Computed values

YCuSnS3 (space group Ama2), Ag_{Cu} defect, on 1 of 6 sublattice sites | r2SCAN+rVV10 (remark: doubtful: it includes the strain energy of another functional's geometry) | substitution energy: 0.5 eV
La4Pt3Ni (space group Pmm2), Pd_{Ni} defect, on 1 of 4 sublattice sites | rMS-RPBEl (remark: doubtful: it includes the strain energy of another functional's geometry) | substitution energy: -1.1 eV
A15 Cr3Si, Nb_{Cr} defect, on 1 of 24 sublattice sites | SOGGA (remark: doubtful: it includes the strain energy of another functional's geometry) | substitution energy: 0.6 eV
ordered Hf0.5Ti0.5SeTe (space group P3m1), Sb_{Te} defect (site 1 of 4), on 1 of 12 sublattice sites | vdW-DF-cx (remark: doubtful: it includes the strain energy of another functional's geometry) | substitution energy: 1.2 eV
Ta7Mo (space group Pmmm), W_{Ta} defect (site 4 of 5), on 1 of 28 sublattice sites | r2SCAN meta-GGA | substitution energy: -0.1 eV
ZrTa3Nb4 (space group P4/mmm), Ti_{Zr} defect, on 1 of 4 sublattice sites | HSE06 hybrid DFT (remark: doubtful: it includes the strain energy of another functional's geometry) | substitution energy: -0.2 eV
ordered In0.25Ga0.5Al0.25As (space group Pmm2), Si_{Ga} defect (site 1 of 2), on 1 of 8 sublattice sites | HSE06 hybrid DFT (remark: doubtful: it includes the strain energy of another functional's geometry) | substitution energy: 1.9 eV
Ta2WCN2 (space group P1), S substituting for N (site 2 of 2), 1 in 12 | mBEEF (remark: doubtful: it includes the strain energy of another functional's geometry) | substitution energy: 3.4 eV